r²SCAN+rVV10 run on NH2-covered α-cristobalite SiO2(101) (coverage 4.9 nm⁻²), reaction N-H* + ZrCp(NMe2)3 → N-Zr(C5H5)(NMe2)2* + HNMe2 (first ligand exchange), lateral cell size 1.63 nm² (remark: the surface is metastable, as it has a lower form) finished: new Zr-N bond length in the product = 2.10 angstrom